Formula; Case; Functional; Remark; Initial-state O 1s binding-energy shift (relative to its element's mean in the defect-free film) [eV]; Initial-state O 1s binding-energy shift (relative to the same atom without the defect) [eV]
In-Ga-Zn oxide (amorphous, 10:1:1 metal atomic ratio); "O atom (bonded to 3 In; 3.13 Å from the defect) at an O vacancy holding one H (charge +1; as H on metal; the missing O was bonded to 4 In; nearest metals In at 2.2 Å, In at 2.2 Å, In at 2.3 Å, In at 2.3 Å and In at 3.4 Å)"; r²SCAN; "not checked against measurements; a learned potential made the glass; without the cell's charged background, about 0.2 eV higher per unit of positive charge; with the core hole its sign may differ"; -0.05; 0.10